First-principles data

ωB97X-D3(BJ) run on gas-phase reaction Ru(C2H5)Cp(CO)2 + Si(OH)3(Si(OH)3) → Ru(Si(OH)3)Cp(CO)2 + Si(OH)3(CH2CH3), second reactant: a molecular model of an oxygen vacancy, which is an Si-Si bond; surface modeled: silica finished: new Ru–Si bond length in the first product = 2.33 Å, BO_Mayer(Ru–Si) of the new bond in product 1 = 0.89, Hirshfeld partial charge on the Ru atom of the first product = 0.25 e, length of the new silicon–carbon bond in the second reaction product = 1.85 Å, Mayer's bond order for the new silicon-carbon bond in the second-listed product = 1.10, Hirshfeld charge on Si in the second product = 0.52 e